Calculated properties

monoclinic Li₂PbO₂ (C2/c) | PBE | mean electron mass: 0.61 m_e
monoclinic Ge₃Si₃N₈ (Cc), +3% (001) biaxial strain | GLLB-SC | mean electron mass: 0.35 m_e
rhombohedral LaYAl₂O₆ (R32), -2% (101̄0) biaxial strain | PBEsol (remark: doubtful: the cells may differ in a second way, such as a distortion that only some of them made, so their differences needn't come from the stated change) | mean electron mass: 0.91 m_e
matlockite-type BaFI (P4/nmm), uniaxial [110] strain of -2.25% | PBEsol (remark: doubtful: it relaxed to a cell whose proportions differ from the given one's by over 8%) | mean electron mass: 0.46 m_e
WMoSe₄, nanosheet, isotropic in-plane strain of +2% | rSCAN | mean electron mass: 0.38 m_e
monoclinic PbHgZn₂Te₄ (Cm) | PBE | mean electron mass: 0.41 m_e
InGaSe2, sheet | PBE | mean electron mass: 0.17 m_e
CuPt-ordered InAlP2 (R3m) | r²SCAN | mean electron mass: 0.33 m_e
orthorhombic In₂GaP₃ (Imm2), uniaxial [010] strain of -1.6% | PBEsol | mean electron mass: 0.07 m_e
orthorhombic KNaAgI₃ (Pmm2) | SCAN | mean electron mass: 0.30 m_e
RbNaLi2O2 (Pmn21) | PBE+D4 | mean electron mass: 0.46 m_e
InGaAl2O6 (R3), -1.2% biaxial strain in the (0001) plane | PBE | mean electron mass: 0.30 m_e
trigonal InGaAlN₃ (P3m1) | r²SCAN | mean electron mass: 0.19 m_e
Cs2Ba2Cl5Br (Cmmm) | AM05 | mean electron mass: 0.46 m_e
monoclinic YLuTa₂O₈ (C2), -2.4% (001) biaxial strain | r²SCAN | mean electron mass: 1.53 m_e
6H-SiC (P6₃mc), uniaxial [0001] strain of +3% | PBEsol (remark: doubtful: the k-points may have missed a band edge, or a crossing of bands) | mean electron mass: 0.68 m_e; vs experiment: unstrained SiC (6H, P63mc): electron mass = 0.69 m_e